Simulation summary

Cu2LuO4 [I4_1/a, no. 88] by HSE06 → total magnetic moment per atom 0.00 Bohr magnetons per atom
GaCo5Mn4 [P4/mmm, no. 123], (001) face by r²SCAN (remark: on (001), next to Co) → r²SCAN barrier height ΔE‡ for dissociating adsorbed H2O 0.91 eV, dissociative adsorption barrier of gas-phase H2O (r2SCAN) 0.62 eV, r2SCAN final-state (FS) energy of H2O split into neighbouring adsorbates -0.62 eV, TS energy for H2O bond scission calculated with the r2SCAN meta-GGA 0.624 eV
Sn12HfBa3O16 [Pm, no. 6] by r²SCAN → theoretical band-gap energy 0.25 eV
Nb2HfC2 [R-3m, no. 166], (01-15) face by r2SCAN+rVV10 → workfunction 4.16 eV
bixbyite lanthanum oxide by HSE06 → theoretical minimum direct band gap 5.12 eV, theoretical energy gap including spin-orbit interaction 4.93 eV, crystal density 5.93 g cm⁻³, signed distance to the hull of all other phases (positive above) -484 meV atom⁻¹; vs experimental value: density = 5.898 g/cm³ (cubic); La2O3 (C-form, Ia-3): optical gap = 5.6 eV (film, onset of strong absorption, UV absorption edge)
Ni8GeSi7 [P-1, no. 2], (02-1) face, no spin by r²SCAN → workfunction 4.94 eV
Ga4Rh5Fe [P4/mmm, no. 123], (001) face by r2SCAN+rVV10 → surface energy 1.99 J/m2
TaZrC [Pnma, no. 62] by r²SCAN → total magnetic moment per atom 0.00 Bohr magnetons per atom
orthorhombic lanthanum gallate [Pnma, no. 62], point defect V_O^{0} by HSE06 → change in net magnetic moment per vacancy 0.00 μ_B
Zr2InN [P63/mmc], (0001) surface by r²SCAN → surface energy 1.86 J/m2
Ca2GeO4 (calcium orthogermanate) [Pnma, no. 62] by r²SCAN → ionisation energy of a hydrogen-like donor 148.2 meV, orbit radius of a donor electron in the hydrogenic model 6.5 Å, total (electronic + ionic) dielectric constant ε_0 for screening of a point charge 7.8
wurtzite-stannite copper zinc silicon selenide, point defect V_Se^{0} by r2SCAN+rVV10 → change in net magnetic moment per vacancy 0.00 μ_B